Calculated properties

Ag₂Hg₆BiSbO₁₂ in R-3
functional: WC
remark: doubtful: it includes the strain energy of another functional's geometry
energy of mixing from AgHg3SbO6 and AgHg3BiO6 in the R-3c structure: 1.969 meV/atom